Computed values

DFT-PBEsol predicts that the Ti-containing symmetric tilt CSL boundary Σ13 (431)[1̄11] in fcc-Cu (number of solute atoms per unit GB area = 1.02 nm⁻²) (remark: the same calculation in r2SCAN missed its lab check) has a most negative segregation energy among the sites, from the most stable site in bulk Cu (negative = attractive) of -0.64 eV.